Simulation summary

crystal  space group  case  method  remark  result
isolated slab with 4 metal-atom layers built from bulk ferroelectric Pca21 HfO$_{2}$ in the (010) orientation  -  polar axis along c, in-plane lattice parameters relaxed, areas refer to the as-cut cell, clean surfaces  one-shot HSE06 on r2SCAN+rVV10 orbitals and geometries  not checked against measurements  E$_{surf}$ (mean of both faces) 1.88 J m-2; ΔE vs. bulk monoclinic (P21/c) 845.8 meV per cation; energy of the uncleaved crystal above the bulk monoclinic phase (space group P21/c) 71.9 meV per cation
tetragonal Li$_{2}$CuSn$_{2}$ intermetallic  I4$_{1}$/amd  cell and coordinates from the r²SCAN meta-GGA  DFT (r2SCAN)  -  Fermi velocity averaged over the Fermi surface 8.92 ×10⁵ m/s
bare molybdenum(110)  -  reaction AlEt3 → AlEt2* + Et* (AlEt3 = triethylaluminium), in-plane cell area 1.12 nm²  r2SCAN+rVV10  not checked against measurements  ΔE$_{r}$ for forming the adsorbed products from the non-interacting reactants -3.09 eV
near-interface Ga vacancy with added H in an amorphous HfO$_{2}$/amorphous InGa$_{3}$Zn$_{2}$O$_{8}$ stack  -  3.0 Å into the a-InGa$_{3}$Zn$_{2}$O$_{8}$ from interface 1  HISS  one site in one model; a metastable level in HSE06; the passivant doesn't stay bonded at the defect; the defect moves or rebonds away from this site; includes a wider rearrangement of the stack; the same calculation in HSE06 missed its lab check  Fermi level above the amorphous InGa$_{3}$Zn$_{2}$O$_{8}$ VBM at which charge states +3 and +2 have equal formation energy 1.72 eV
beta-Ga2O3  C2/m  Cu on Ga's site, charge -1, spin 1/2, on the Ga site with 6 O at a mean 2.00 Å, about C1 symmetry, nucleus: Cu with 6 O at 1.95 to 2.25 Å, part of the defect and with the most spin  DD-PBE0 on HSE06 geometries  transition-metal guests' couplings missed their lab check; much of the isotropic part may be the PAW potential's error; the orbital term is left out, and may be large  A$_{iso}$(⁶³Cu) -224 MHz
amorphous InGaZnO4 of low density (4.75 g/cm³)  -  In atom (bonded to 5 O at 2.08 to 2.27 Å), defect-free, quenched sample 8  DFT (r2SCAN)  such values missed their lab check, which had only other elements; a learned potential made the glass  quadrupole coupling constant C_Q of ¹¹⁵In -157 MHz; EFG asymmetry parameter η 0.59
[In(C$_{7}$H$_{5}$O$_{3}$)(OH)(H$_{2}$O)$_{4}$]⁺(aq)  -  octahedral, singlet, ligand bound by 1 carboxyl O, protonated at phenolic O; ligand, in any protonation state: salicylate  ωB97M-V/SMD//B3LYP-D4 with no outer waters  -  highest occupied orbital eigenvalue ε$_{H}$ -8.741 eV; LUMO eigenvalue (state may have diffuse character) 0.114 eV; implicit solvation energy -379.2 kJ mol⁻¹; μ about the COM 14.34 D
neutral Te atom interacting with a neutral Ta atom in vacuum  -  lowest-energy electronic solution found  scalar-relativistic r2SCAN  -  energy gap between the two lowest electronic configurations found at 2 Å 0.05 eV
tetragonal CuAl$_{2}$ (copper dialuminide)  I4/mcm  Cr diffusion via vacancies, substitutional on the Al site, paired with V_Al  PBEsol on r2SCAN geometries  not checked against measurements  solute–vacancy binding enthalpy at 0 K (positive when the pair is bound) 0.33 eV
freestanding GaN thin film with (11$\bar{2}$0) orientation and 11 cation layers derived from the wurtzite structure (P63mc)  -  clean slab  one-shot HSE06 on r2SCAN+rVV10 orbitals and geometries  not checked against measurements; the k-mesh can miss a band edge  E$_{ea}$ relative to the bulk conduction-band edge (mean of both sides) 3.48 eV
missing oxygen atom in amorphous In-Ga-Zn oxide with In, Ga and Zn in the atomic ratio 5:1:6  -  E$_{F}$ at CBM, ½O$_{2}$ as reference state, 162-atom structure no. 2  DFT (r2SCAN)  a learned potential made the glass; not checked against measurements  formation energy of the energetically most favourable site, charge 0 2.42 eV
Pbcn-phase HfO$_{2}$ with Y and Nb substituting 6.25% and 6.25% of the cations, respectively  -  fully relaxed, single Hf$_{28}$Y$_{2}$Nb$_{2}$O$_{64}$ SQS  r2SCAN+rVV10  -  effective number of nearest neighbors of O 2.9; average bond length l$_{av}$ of O 2.077 Å
Si$_{2}$Cl$_{6}$/Rh(111), clean surface  -  coverage 1.01 per nm², reacted: split into 2 × SiCl2 (on Rh) and 2 × Cl (on Rh), 1 Si-Si and 2 Si-Cl bonds opened  vdW-DF2  the same calculation in r2SCAN+rVV10 missed its lab check; other products may be lower  E$_{ads}$ for reactive adsorption from the gas phase (negative if exothermic) -3.22 eV
polar orthorhombic (Pca21) Hf0.5Zr0.5O2 with Sc on 12.5% of the cation sites and compensating vacancies on 3.12% of the O sites  -  stress-free, one quasi-random Hf14Zr14Sc4O62 cell  hybrid DFT (HSE06)  not checked against measurements  mean optical dielectric constant 4.45
neutral Co atom interacting with a neutral Pt atom in vacuum  -  most stable electronic state found, E = 0 for the dissociated atoms  scalar-relativistic CCSD(T)  not checked against measurements; lacks spin-orbit coupling, which matters here  V(r = 1 Å) 149.0 eV; V(r = 1.1 Å) 91.06 eV; V(r = 1.2 Å) 55.84 eV; V(r = 1.3 Å) 34.01 eV; V(r = 1.4 Å) 20.30 eV
H-terminated Si$_{0.5}$Ge$_{0.5}$(100)-(2×1) (one H per dimer atom)  -  reaction Si-H* + BuSH → Si-SBu* + H2 (BuSH = butanethiol), in-plane cell area 1.22 nm², pressure of the gas 10 Pa  transition-state theory on r2SCAN+rVV10  this method missed its lab check on sticking probabilities; one random arrangement of the alloy  common logarithm of the net per-site reaction rate in s⁻¹ at 150 °C, competition from other reactions ignored -14.2; common logarithm of the net per-site reaction rate in s⁻¹ at 250 °C, competition from other reactions ignored -11.6; common logarithm of the net per-site reaction rate in s⁻¹ at 350 °C, competition from other reactions ignored -9.9; common logarithm of the net per-site reaction rate in s⁻¹ at 450 °C, competition from other reactions ignored -8.5
the reaction CH3OH* → CH3O* + H* on Al/Rh-terminated RhAl(110)  -  -  rev-vdW-DF2  not checked against measurements  reaction energy with each species adsorbed separately -0.70 eV
amorphous phase of SiO$_{2}$  -  one CO molecule  PBE0-D3(BJ) on r2SCAN+rVV10 geometries  not checked against measurements; a learned potential made the glass  median over 5 cells of the minimum solution energy (relative to the free gas, negative if bound) -0.31 eV
hydrogen interstitial defect in amorphous In-Ga-Zn oxide of metal composition In:Ga:Zn = 1:4:1  -  -  DD-PBE0  a learned potential made the glass; not checked against measurements  standard deviation across defect sites of the +1/-1 thermodynamic transition level (non-hydride configurations excluded at charge -1) 0.27 eV
N dangling bond (backed by two Si) near the interface of nitrided SiO2 on Si0.75Ge0.25(110) strained to Si  -  Si$_{0.75}$Ge$_{0.25}$ side of interface 2, d = 0.2 Å  hybrid DFT (HSE06)  one site in one model; one charge is only metastable; the defect moves or rebonds away from this site; this method failed its lab check on Si and SiC  (0/-1) charge transition level above the VBM of Si$_{0.75}$Ge$_{0.25}$ 1.11 eV
bare tungsten(110)  -  reaction MoCl5 → MoCl4* + Cl* at a full inhibitor layer of acetylacetone (enol) (bound by Hacac → C5H7O2* + ½ H2; 2.7 per nm²), in-plane cell area 1.48 nm², pressure of the gas 10 Pa  transition-state theory on optB88-vdW//r2SCAN+rVV10  not checked against measurements; an unconfirmed saddle; other bonds change too; the inhibitors move aside, over an unknown barrier; the product can fall back, so it assumes a further step that takes 1 s; with estimated vibrations  common logarithm of the net per-site reaction rate in s⁻¹ at 250 °C, competition from other reactions ignored -3.7; common logarithm of the net per-site reaction rate in s⁻¹ at 400 °C, competition from other reactions ignored -6.0; common logarithm of the net per-site reaction rate in s⁻¹ at 550 °C, competition from other reactions ignored -7.4
neutral Mo atom interacting with a neutral W atom in vacuum  -  collision: head-on, energy: CM frame, electronic state: lowest found  scalar-relativistic CCSD(T)  not checked against measurements; lacks spin-orbit coupling, which matters here  distance of closest approach r$_{0}$ at E = 1 eV 1.624 Å
gas-phase protolysis Ir(EtCp)(cod) + CH3OH → Ir(CH3O)(cod) + EtCpH  -  EtCpH: 1-ethylcyclopentadiene, cod: 1,5-cyclooctadiene  transition-state theory with Eckart tunneling on ωB97M-V//ωB97X-D3(BJ)  this method missed its lab check on rates; in ωB97M-V at 300 °C it's limited by the products' separation, so only an upper bound; part of the path wasn't followed, so the barrier may be higher  log10 of the high-pressure-limit rate constant (cm³ molecule⁻¹ s⁻¹) at 100 °C -35.5; log10 of the high-pressure-limit rate constant (cm³ molecule⁻¹ s⁻¹) at 200 °C -29.6; log10 of the high-pressure-limit rate constant (cm³ molecule⁻¹ s⁻¹) at 300 °C -26.0; log10 of the high-pressure-limit rate constant (cm³ molecule⁻¹ s⁻¹) at 400 °C -24.0
Pca2₁ HfO$_{2}$ with La on 6.25% and Nb on 6.25% of the cation sites  -  fully relaxed, one Hf$_{28}$La$_{2}$Nb$_{2}$O$_{64}$ SQS, uniform switching through the tetragonal P4_2/nmc structure  r2SCAN+rVV10  this method missed its lab check; the tetragonal structure is distorted; real films switch at far lower fields  intrinsic coercive field for forward switching, from the steepest slope of the energy path 15.1 MV/cm; backward-switching intrinsic E$_{c}$, from the steepest gradient of the energy–polarization path 16.3 MV/cm
amorphous In-Ga-Zn oxide (In:Ga:Zn = 2:2:1)  -  O atom (bonded to 2 In and 1 Ga; 2.75 Å from the defect) at interstitial H (charge -1; as H on metal; nearest metals In at 1.7 Å, In at 3.1 Å, In at 3.2 Å, Ga at 3.4 Å and Ga at 3.5 Å)  LAK on r2SCAN geometries  such values missed their lab check; a learned potential made the glass; usually not the lowest form at this charge; includes a lasting rearrangement of the glass  nuclear quadrupole coupling constant C_Q of ¹⁷O 2.82 MHz
insertion reaction MoO$_{2}$I$_{2}$ + SiCl$_{2}$ → MoO$_{2}$(SiCl$_{2}$I)I in the gas phase  -  -  transition-state theory with Eckart tunneling on CCSD(T)//ωB97X-D3(BJ)  the same calculation in ωB97M-V missed its lab check on rates; a lower saddle may exist; overstated, as the saddle lies below the reactants; may be far slower at low pressure; its basis overbinds saddles with such heavy atoms, so the barrier is probably too low  log10 of the high-pressure-limit rate constant (cm³ molecule⁻¹ s⁻¹) at 100 °C -9.6; log10 of the high-pressure-limit rate constant (cm³ molecule⁻¹ s⁻¹) at 200 °C -9.6; log10 of the high-pressure-limit rate constant (cm³ molecule⁻¹ s⁻¹) at 300 °C -9.9; log10 of the high-pressure-limit rate constant (cm³ molecule⁻¹ s⁻¹) at 400 °C -10.6
epitaxial Ta strained to the in-plane lattice of Hf(0001)  -  -  rev-vdW-DF2  the same calculation in r2SCAN+rVV10 missed its lab check on wetting  wetting energy per atom for monolayer 1 (relative to unstrained bulk metal, negative if wetting is favorable) 0.85 eV; energy per atom to add ML 2, referenced to strain-free bulk metal 0.11 eV; energy per atom to add ML 3, referenced to strain-free bulk metal 0.27 eV; change in surface energy on adding the first monolayer, relative to the bulk metal 1.55 J m-2; energy released per atom on forming the first monolayer from free gas-phase atoms (positive if exothermic) 7.41 eV; energy per film atom to move the first monolayer from on top of the substrate to just below its top layer -0.33 eV
F on O's site in amorphous In-Ga-Zn oxide (In:Ga:Zn = 1:1:2)  -  at an O site originally bonded to Ga at 1.80 Å, Ga at 1.88 Å, Zn at 1.96 Å  HSE06 (relaxed in HSE06)  a learned potential made the glass; not checked against measurements; one site in one model  E$_{CBM}$ - E(+/−) -0.43 eV
one Cd atom on free-standing graphene with a single C vacancy  -  -  rev-vdW-DF2 on r2SCAN+rVV10 geometries  not checked against measurements  activation energy for penetration of the sheet from the site where it lands 4.26 eV
bare (100) face of TiN  -  surface Ti atom (bonded to H and 5 N; 0.1 Å above the adsorbate-free surface's top heavy atom) beside adsorbed atomic H, coverage = 0.86/nm2  PBEsol ΔSCF on r2SCAN+rVV10 geometries  its lab check passed, but had no case like this; its calibration, in a metal, may not carry over  Fermi-referenced Ti 2p3/2 XPS binding energy calibrated to a single measured peak 454.88 eV
cubic cadmium monosulfide  F$\bar{4}$3m  P replacing S  r2SCAN with HSE06 band edges  this method missed its lab check  highest thermodynamically stable charge state 2 e; lowest stable defect charge state -1 e
Al(N(CH3)3) adsorbed on Al-terminated Al3Ti(110)  -  -  optB88-vdW//rev-vdW-DF2  the same calculation in rev-vdW-DF2 missed its lab check  formation energy relative to Al(s), CH$_{4}$(g), NH$_{3}$(g) and H$_{2}$(g) 1.70 eV